ZnBaSbF (P4/nmm, No. 129) / r2SCAN+SOC (remark: The undoped crystal's own electrons and holes change the coefficient by 10 μV/K or more up to 10²⁰ per cm³ at 300 K, up to 10²⁰ at 600 K and up to 10²¹ at 900 K, and the second set's often at heavier doping and lower temperature too. Those values, of which some even have their sign reversed, hang on the gap, and on giving electrons and holes the same relaxation time. r2SCAN can close a real gap) / undoped conductivity over relaxation time (300 K): 19 ×10¹⁸ per Ω m s / undoped conductivity over relaxation time (600 K): 24 ×10¹⁸ per Ω m s / undoped conductivity over relaxation time (900 K): 28 ×10¹⁸ per Ω m s
yttrium molybdenum boride YMoB₄ (Pbam, No. 55) / HSE06+SOC / undoped conductivity over relaxation time (a, 300 K): 0.00014 ×10¹⁸ per Ω m s / undoped conductivity over relaxation time (a, 600 K): 0.072 ×10¹⁸ per Ω m s / undoped conductivity over relaxation time (a, 900 K): 0.70 ×10¹⁸ per Ω m s / undoped conductivity over relaxation time (b, 300 K): 8.6e-05 ×10¹⁸ per Ω m s / undoped conductivity over relaxation time (b, 600 K): 0.045 ×10¹⁸ per Ω m s / undoped conductivity over relaxation time (b, 900 K): 0.45 ×10¹⁸ per Ω m s
In₂GeS₄ (C2/m, No. 12) / r2SCAN+SOC (remark: The undoped crystal's own electrons and holes change the coefficient by 10 μV/K or more up to 10¹⁹ per cm³ at 900 K, and the second set's often at heavier doping and lower temperature too. Those values hang on the gap, and on giving electrons and holes the same relaxation time. r2SCAN usually makes a gap too narrow. HSE06 gives these bands a gap of 1.15 eV) / undoped conductivity over relaxation time (600 K): 0.0059 ×10¹⁸ per Ω m s / undoped conductivity over relaxation time (900 K): 0.13 ×10¹⁸ per Ω m s
magnesium cadmium tin phosphide MgCdSn₂P₄ (I4̄, No. 82) / HSE06+SOC / undoped conductivity over relaxation time (a, 900 K): 0.00012 ×10¹⁸ per Ω m s / undoped conductivity over relaxation time (c, 900 K): 0.00011 ×10¹⁸ per Ω m s